Simulation summary

rhombohedral Mg₃SiB₂O₁₂C₂ in R-3
functional: DFT (r2SCAN)
net magnetic moment μ: 0.00 μ_B/atom

orthorhombic NiYbC₂ in Amm2
functional: DFT (PBEsol)
remark: the magnetic order is undecided
net magnetic moment μ: 0.03 μ_B/atom

KMo3Te3 in P63/m
functional: DFT (r2SCAN)
net magnetic moment μ: 0.00 μ_B/atom

monoclinic GaGeSiP in Cc
functional: r2SCAN+rVV10
net magnetic moment μ: 0.00 μ_B/atom

cubic Ga₆Fe₁₇Sc₆Sb in Fm-3m
functional: DFT (r2SCAN)
net magnetic moment μ: 1.45 μ_B/atom

monoclinic Zn₂MgSrO₄ in Cm
functional: DFT (r2SCAN)
net magnetic moment μ: 0.00 μ_B/atom

MgBe5Pd2Te8 in P-4m2
functional: r2SCAN+rVV10
net magnetic moment μ: 0.00 μ_B/atom

BeGaB in F-43m
functional: DFT (r2SCAN)
net magnetic moment μ: 0.00 μ_B/atom

rhombohedral Ti₂ScKO₆ in R-3
functional: PBE0
net magnetic moment μ: 0.00 μ_B/atom

orthorhombic InK₂RbAs₂ in Cmce
functional: r2SCAN+rVV10
net magnetic moment μ: 0.00 μ_B/atom

tetragonal Au₅Ag₂Pd₅ in P-4m2
functional: DFT (r2SCAN)
net magnetic moment μ: 0.00 μ_B/atom

D019 Ir₃W in P6₃/mmc
functional: DFT (r2SCAN)
net magnetic moment μ: 0.00 μ_B/atom